First-principles data

* gas-phase dissociation Ir(EtCp)(CO) → Ir(EtCp) + CO: B2GP-PLYP-D3(BJ)//ωB97X-D3(BJ) (remark: not checked against measurements; a ground state's spin is unsure) bond dissociation energy at 0 K 3.10 eV
* gas-phase dissociation MoOCl(NEtMe) → MoCl(NEtMe) + O: r2SCAN-D4//ωB97X-D3(BJ) (remark: not checked against measurements; a ground state's spin is unsure) bond dissociation energy at 0 K 6.66 eV